compound & case & functional & remark & result \\
\hline
a-HfO2 & reaction Hf-O + H2 → Hf-H + H-O of one molecule with one Hf-O bond, at the top of the reaction barrier for one typical 2.2 Å bond, first shell of the attacked Hf: 8 O, of the leaving O: 3 Hf at 103° and 144° to the bond & r2SCAN+rVV10 & a learned potential made the glass; other bonds change too; the attacked bond doesn't fully break; a higher saddle may lie on the way & distance from the attacked Hf to the leaving O 2.40 Å; distance from the attacked Hf to the molecule's attacking H 2.16 Å; distance from the molecule's attacking H to the transferred H 1.04 Å; distance from the leaving O to the transferred H 1.16 Å \\
amorphous HfSiO4 & reaction Hf-O + HCl → Hf-Cl + H-O of one molecule with one Hf-O bond, at one 1.99 Å bond picked for a low transition state, with the attacked Hf bonded to 5 O, and the leaving O to 1 Si and 1 Hf at an angle of 109° to the bond, in the product & r2SCAN+rVV10 & a learned potential made the glass; other bonds change too; the attacked bond doesn't fully break & distance from the attacked Hf to the leaving O 2.22 Å; distance from the attacked Hf to the molecule's Cl 2.46 Å; distance from the molecule's Cl to the transferred H 2.63 Å; distance from the leaving O to the transferred H 0.99 Å \\